First-principles data

gaseous BH(NEtMe), name: (ethylmethylamido)hydridoboron | ωB97M-V//ωB97X-D3(BJ) | proportion of B 2p character in the vertically ionised molecular orbital: 65 % | proportion of B 2s character in the vertically ionised molecular orbital: 18 % | proportion of H 1s character in the vertically ionised molecular orbital: 5 % | fraction of the orbital vacated by vertical ionization not spanned by the occupied free-atom shells: 6 % | rms radius of the hole orbital for vertical ionization: 1.4 Å